Computed values

* Co10AgPd3 (Pm): MACE-MPA-0 (machine-learned potential) incompressibility 175 GPa
* Mo2S2SeTe (Cm), sheet, 1 layer: LDA calculated E_g (direct) 1.475 eV
* Sr2Pb3(100) surface (P4/mbm, no. 127), film 12.6 angstroms in thickness: PBE electronic density of states near the Fermi level (within about 0.2 eV) 0.587 states/eV per atom
* InGa2PSb2(010) surface (Imm2, no. 44), film 4.3 angstroms in thickness: PBEsol average nearest-neighbor distance ⟨d_NN⟩ 2.520 angstrom, film thickness t from the outermost nuclear positions 4.440 angstrom, shortest nearest-neighbor distance 2.420 angstrom
* ordered Mg0.5Cd0.5Se (Cm, no. 8): LDA calculated E_gap 1.16 eV
* SrPd5 (P6/mmm, no. 191): r2SCAN electronic density of states near the Fermi level (within about 0.4 eV) 0.804 states/eV per atom
* TiNbRu2 (Fm-3m, no. 225): PBE ⟨v_F⟩ 3.255 10⁵ m/s
* YScSi2O7 (C2, no. 5), N at the O position (NO) (site 4 of 4), 7.14% N-doped: PBEsol (remark: doubtful) largest atomic spin magnetic moment 0.521 μ_B
* GaAl5P2Sb4 (Cm), neutral Ga interstitial, 36-atom cell, from the pure elements: PET-OMat-S+D3(BJ) (machine-learned potential) energy of formation 1.05 eV
* carbon (R-3m, no. 166), nanosheet, 3-layer slab: rVV10 (remark: doubtful: the cell's symmetry or starting geometry may have kept it from a lower structure) cleavage energy 0.44 J/m^2
* HfZrO4 (I41/a), (110) surface, 7.2 Å film: LDA electron affinity χ 2.75 eV
* Mg2ZnO3 (P-3m1, no. 164), neutral Zn-site vacancy (VZn), 24-atom supercell: revPBE total magnetic moment per cell 1.997 μ_B, largest atomic spin magnetic moment 0.221 μ_B